Computed values

Formula, Space group, Case, Theory, Remark, Result
one Ni atom on free-standing graphene with a divacancy whose 4 rim atoms are replaced by O, -, -, rev-vdW-DF2 on r2SCAN+rVV10 geometries, the same calculation in r2SCAN+rVV10 missed its lab check, "E_sheet + E_free atom − E_sheet+atom at the most stable site 1.78 eV; most favourable site energy, adatom on the perfect sheet taken as zero -0.27 eV"
one Ru atom on free-standing pristine monolayer 1H-NbS2, -, -, r2SCAN+rVV10 on rev-vdW-DF2 geometries, "this method missed its lab check; noisy, as this method makes the sheet falsely magnetic", "E_sheet + E_free atom − E_sheet+atom at the most stable site 5.51 eV; ΔE_TS for atom permeation, referenced to the gas-phase atom -2.37 eV"
"single Au atom on a pristine 2D GaSe sheet, one monolayer thick and freestanding", -, -, HSE06+rVV10 on r2SCAN+rVV10 geometries, the same calculation in r2SCAN+rVV10 missed its lab check, E_sheet + E_free atom − E_sheet+atom at the most stable site 1.37 eV
one Sr atom on a free-standing 1H-WS₂ monolayer with a top-bottom S vacancy pair at the closest possible separation, -, -, HSE06+rVV10 on r2SCAN+rVV10 geometries, the same calculation in r2SCAN+rVV10 missed its lab check, "E_sheet + E_free atom − E_sheet+atom at the most stable site 3.52 eV; ΔE_TS for atom permeation, referenced to the gas-phase atom 4.67 eV; most favourable site energy, adatom on the perfect sheet taken as zero -2.48 eV; energy of the penetration transition state referenced to the adatom on the pristine sheet 5.71 eV"
"single Pd atom on a pristine 2D GaS sheet, one monolayer thick and freestanding", -, -, HSE06+rVV10 on r2SCAN+rVV10 geometries, the same calculation in r2SCAN+rVV10 missed its lab check, "E_sheet + E_free atom − E_sheet+atom at the most stable site 2.94 eV; ΔE_TS for atom permeation, referenced to the gas-phase atom -1.38 eV"
single Sb atom on unsupported 1H-phase MoS₂ monolayer with one substitutional O at an upper-face S site, -, -, HSE06+rVV10 on r2SCAN+rVV10 geometries, the same calculation in r2SCAN+rVV10 missed its lab check, "E_sheet + E_free atom − E_sheet+atom at the most stable site 0.42 eV; ΔE_TS for atom permeation, referenced to the gas-phase atom 5.04 eV; most favourable site energy, adatom on the perfect sheet taken as zero -0.12 eV; energy of the penetration transition state referenced to the adatom on the pristine sheet 5.35 eV"
one Sn atom on free-standing graphene with a divacancy whose 4 rim atoms are alternately substituted by N and O, -, -, rev-vdW-DF2 on r2SCAN+rVV10 geometries, the same calculation in r2SCAN+rVV10 missed its lab check, "E_sheet + E_free atom − E_sheet+atom at the most stable site 2.59 eV; ΔE_TS for atom permeation, referenced to the gas-phase atom -0.35 eV; most favourable site energy, adatom on the perfect sheet taken as zero -2.12 eV; energy of the penetration transition state referenced to the adatom on the pristine sheet 0.12 eV"
Cu, "Fm3̄m, cubic", "substitutional Ti-Cl pair (both on Cu sites), 108-site supercell, 4.00 Å apart, on lattice sites 3.57 Å apart, sharing no host neighbours", RPBE on rescaled r2SCAN geometries, the same calculation in r2SCAN missed its lab check on indium's pairs in Cu and Ag, binding energy E_b (positive values indicate an attractive interaction) -0.117 eV